{"compound": "Al(acac) on the Rh(100) surface", "system": "acac: acetylacetonate", "method": "RPBE//rev-vdW-DF2", "remark": "the same calculation in rev-vdW-DF2 missed its lab check", "E_f (vs. Al(s), CH4(g), H2O(g), H2(g)) [eV]": 4.25}